When the GeSi2 (11-20) surface (#156) (5.9 Å film, hydrogen-capped) is calculated with HSEsol, the calculated smallest valence-to-conduction band gap at the same k-point is 2.137 eV.